{"compound": "Ga4B3As7", "space_group": "Cm", "system": "neutral Ga vacancy (V_Ga) (site 1 of 4), 42-atom host supercell, chemical potentials taken from the elemental phases", "method": "r2SCAN+D3(BJ)-ATM", "remark": "doubtful: it includes the strain energy of another functional's geometry", "defect formation energy [eV]": 2.19}
{"compound": "MgLa2CBi", "space_group": "P4/mmm", "system": "neutral C-on-Bi antisite defect (C_Bi), 40-atom host supercell, chemical potentials taken from the elemental phases", "method": "DFT (PBEsol)", "remark": "doubtful", "defect formation energy [eV]": 4.84}
{"compound": "BaSn2O3", "space_group": "C2", "system": "neutral Ba vacancy (4-fold site), 36-atom cell, from the pure elements", "method": "PET-MAD-S 1.6 (machine-learned potential)", "defect formation energy [eV]": 6.90}
{"compound": "Ti2NaCl6", "space_group": "P-31m", "system": "neutral O in an interstitial position (O_i), 27-atom host supercell, chemical potentials taken from the elemental phases", "method": "MACE-MPA-0 (machine-learned potential)", "defect formation energy [eV]": -3.45}